DFT results

According to r2SCAN meta-GGA, V-phase Ti$_{4}$Ni$_{4}$Si$_{7}$ has a states at the Fermi level per eV per atom of its element (Ti 3d) of 1.05, a states at the Fermi level per eV per atom of its element (Ni 3d) of 0.44 and a states at the Fermi level per eV per atom of its element (Si 3p) of 0.16.
At the r2SCAN+SOC level, ScPaTi$_{2}$O$_{8}$ (I$\bar{4}$, no. 82) shows a valence spin splitting of 200 meV and a conduction spin splitting of 170 meV.
At the r2SCAN meta-GGA level, CaPtGe (Pnma, no. 62) shows a resistivity times mean free path along worst axis of 24.8 ×10⁻¹⁶ Ω m².
At the r2SCAN+rVV10 level, Ca$_{2}$S (R$\bar{3}$m, no. 166) shows an interband ε2 (3 eV) of 0.83 and an interband ε2 (5 eV) of 3.8.
At the r2SCAN meta-GGA level, Pt$_{8}$Cu$_{3}$B$_{2}$ (C2/m, no. 12) shows a unscreened plasma energy of free electrons of 4.89 eV, a least unscreened plasma energy over polarisations of 4.18 eV, a lowest plasmon of 22.94 eV, a plasmonic quality −ε1/ε2 at 633 nm of 0.21, a sunlight absorbed by an opaque piece of 36 % and a daylight through a 10 nm film of 22 %.
According to r2SCAN+rVV10, RbKMnSe$_{2}$S (C2/m, no. 12) has a largest spin moment within a sphere of 2.75 μB.
According to r2SCAN+U shifted to the HSE06 gap, TlCeIn$_{2}$Cl$_{6}$ (R3, no. 146) has an onset of direct absorption at 1 per μm of 5.04 eV, a calculated onset above band gap of 0.84 eV, an onset of direct absorption at 10 per μm of 5.92 eV, a direct absorption at 589 nm of 0.00 per μm and an efficiency of an ideal solar cell 0.5 μm thick by direct absorption of 0.0 %.
According to r2SCAN meta-GGA, Ag$_{5}$Au$_{6}$Sb (Immm, no. 71) has an interband ε2 (0.5 eV) of 133, an interband ε2 (0.75 eV) of 74, an interband ε2 (1 eV) of 45, an interband ε2 (1.25 eV) of 30, an interband ε2 (1.5 eV) of 21 and an interband ε2 (2 eV) of 12.